The (10-10) surface of ThNiIn [P-62m] (6.3 Å film) was studied in PET-OMat-S (machine-learned potential), where its surface energy γ equals 1.24 J m-2.

Within DFT-PBEsol, the (11-20) surface of PtCoO2 [R-3m] (7.0 Å film) is found to have a surface energy γ of 1.81 J m-2.

Within DFT-PBE, a (100) slab of tetragonal barium antimonide (Ba₂Sb) [I4/mmm] (7.9 Å thick film) is found to have a surface energy γ of 0.40 J m-2.

Within DFT-PBE, the monoclinic Zn₄S₃Se(010) surface [Cm] (9.8 Å thick film) is found to have a surface energy γ of 0.38 J m-2.

the tetragonal Au(100) surface [I4/mmm] (5.1 Å thick film) was studied in DFT-PBE (remark: doubtful: it includes the strain energy of another functional's geometry), where its surface energy γ equals 0.94 J m-2. Measurements on Au (Fm-3m) find a mean surface energy of 1.41 J/m² (near melting point).

The (110) surface of Co2PdNi2 [I4mm] (5.3 Å film) was studied in vdW-DF-cx (remark: doubtful: it includes the strain energy of another functional's geometry), where its surface energy γ equals 2.71 J m-2.

A (010) slab of monoclinic platinum nickel silicide (Pt₃NiSi₄) [P2₁/m] (5.3 Å thick film) was studied in DFT (r2SCAN), where its surface energy γ equals 1.63 J m-2.

A (112̄0) slab of rhombohedral magnesium ruthenium nitride (MgRuN₂) [R3m] (6.5 Å thick film) was studied in DFT-PBE, where its surface energy γ equals 0.61 J m-2.

The (11-20) surface of Hf2Zr2N3 [R3m] (8.1 Å film) was studied in PET-MAD-S 1.6 (machine-learned potential), where its surface energy γ equals 2.44 J m-2.

Within DFT-PBE, a (100) slab of tetragonal yttrium iron silicide (YFe₂Si₂) [I4/mmm] (7.8 Å thick film) (remark: doubtful: it includes the strain energy of another functional's geometry) is found to have a surface energy γ of 2.35 J m-2.

Within DFT-PBE, a (010) slab of orthorhombic cadmium zinc oxide (CdZnO₂) [Pmn2₁] (6.1 Å thick film) (remark: doubtful: it includes the strain energy of another functional's geometry) is found to have a surface energy γ of 1.91 J m-2.

The (001) surface of Au4Ag [C2/m] (6.1 Å film) was studied in DFT-PBE (remark: doubtful: it includes the strain energy of another functional's geometry), where its surface energy γ equals 0.81 J m-2.